Computed values

Crystal & System & Functional & Remark & Result \\
\hline
non-crystalline SiO$_{2}$ with 4.1 surface OH groups per square nanometer & reaction [C4H12NSi]* + CoCp(CO)2 → [C4H12NSi]Co(C5H5)(CO)* + CO (CoCp(CO)2 = dicarbonyl(cyclopentadienyl)cobalt) at a full inhibitor layer of bis(dimethylamino)dimethylsilane (bound by SiMe2(NMe2)2 + H* → SiC4H12N* + C2H7N; 2.1 per nm²), less one molecule per cell,, 1.45 nm² surface unit cell & ωB97M-V//r²SCAN+rVV10 & not checked against measurements; one patch of a glass that a learned potential made; the reference layer relaxed to a lower form; the slab has a lower form & ΔE$_{rxn}$ (separated reactants → adsorbed products) 0.61 eV; reaction energy to the fully separated products, referenced to the separated reactants 0.72 eV \\
W(110) (clean surface) & reaction [C4H9S]* + Ta(NMe2)5 → NMe2* + [C4H9S]Ta(NMe2)4 (Ta(NMe2)5 = pentakis(dimethylamido)tantalum) at a full inhibitor layer of butanethiol (bound by BuSH → C4H9S* + ½ H2; 6.1 per nm²), less one molecule per cell,, 1.48 nm² periodic slab, gas held at 10 Pa & transition-state theory on optB88-vdW//r²SCAN+rVV10 & not checked against measurements; an inhibitor lifts off the surface, over an unknown barrier; from a constrained structure, not a true saddle; the reference layer relaxed to a lower form; with estimated vibrations & log k (base 10, k in s⁻¹) for the surface reaction from the adsorbed state at 250 °C -69.2 \\